Compound & System & Functional & Remark & E$_{ads}$ = E(surface + reactant) − E(surface) − E(reactant) [eV] & Overall reaction energy (isolated reactants to isolated products) [eV] & Reaction energy from separated reactants to separated products at the most favorable site found [eV] & Reaction energy from separated reactants to adsorbed products [eV] & Desorption energy of the gas-phase product [eV] \\
\hline
amorphous SiO$_2$ surface with 1.4 free OH/nm² & etch step (*O)SiF3 + H2O(g) → *OH + SiF3(OH)(g) (H2O breaking the last Si-O back bond; once the site has reacted with 2 HF), initial d(Si-F) = 1.56, 1.57, 1.58 Å and d(Si-O) = 1.59 Å at the reacting Si, 1.59 Å bond broken, cell area 1.45 nm² & HSE06-D3(BJ)//r2SCAN+rVV10 & not checked against measurements; one patch of a glass that a learned potential made; one site of one small amorphous model; the surface is metastable, as it has a lower form & -0.52 & 0.35 & 0.28 & -0.46 & 0.81 \\